HfVN2 [I41/amd, No. 141] | SOGGA (remark: not the ground state) | total magnetic moment per atom: 0.2 μ_B/atom
SiC [Cmmm], +2.25% shear strain between [010] and [100] | LDA | E_strain: 0.280 meV per atom | τ_shear: 0.301 GPa
Rb2Li2OBr2 [I4/mmm] | PBEsol (remark: without LO-TO splitting) | ω_max(Γ): 423 1/cm
ZrRuSi [Pnma, No. 62] | r²SCAN (remark: without LO-TO splitting) | ω_max(Γ): 400 1/cm
NaLiSe [P42/mmc, No. 131] | PBEsol (remark: doubtful: two programs disagree under PBEsol; without LO-TO splitting) | ω_max(Γ): 336 1/cm
Y4AuZn [P4/mmm, No. 123] | WC | cell volume per atom: 25 A^3/atom
Cd5S2Te3 [I-4m2] | MACE-MPA-0 (machine-learned potential) | lowest optical phonon frequency at Γ (imaginary shown as negative): 27.92 1/cm
Ti2MoCu [P4/mmm, No. 123] | PBEsol | cell volume per atom: 15 A^3/atom